DFT results

r2SCAN+rVV10 predicts that a polar o-phase (Pca21) ZrO2 (011) film with 8 layers of metal ions and vacuum on both sides (c is the polar axis, 3 O exchanged for 2 N, 1× per 38 Å² on each surface) (remark: not checked against measurements; it may have no barrier to the lower form; only metastable) has an avg. bond length (cation layer no. 1 from the +P surface) of 2.082 angstrom, an avg. bond length (cation layer no. 2 from the +P surface) of 2.176 angstrom, an avg. bond length (cation layer no. 3 from the +P surface) of 2.164 angstrom, an avg. bond length (cation layer no. 4 from the +P surface) of 2.134 angstrom, an avg. bond length (cation layer no. 5 from the +P surface) of 2.132 angstrom and an avg. bond length (cation layer no. 6 from the +P surface) of 2.152 angstrom.
r2SCAN+rVV10 gives a polar o-phase (Pca21) Hf0.5Zr0.5O2 (110) film with 4 layers of metal ions and vacuum on both sides (polar axis along c, alternating Hf and Zr planes, clean surfaces) (remark: not checked against measurements) an average bond length d_avg in cation layer 1 from the surface (mean of both sides of the slab) of 2.068 angstrom and an average bond length d_avg in cation layer 2 from the surface (mean of both sides of the slab) of 2.127 angstrom.
r2SCAN+rVV10 predicts that an unsupported 6-cation-layer HfO2 (001) slab cleaved from the tetragonal P42/nmc phase (orientation given for a 3.6 × 3.6 × 5.2 Å bulk cell, uncapped film at its equilibrium in-plane lattice constants, areas referred to the as-cut film) (remark: not checked against measurements; the film left that phase as it relaxed, and what it became depends on the search) has an average bond length d_avg in cation layer 1 from the surface (mean of both sides of the slab) of 2.063 angstrom, an average bond length d_avg in cation layer 2 from the surface (mean of both sides of the slab) of 2.112 angstrom and an average bond length d_avg in cation layer 3 from the surface (mean of both sides of the slab) of 2.125 angstrom.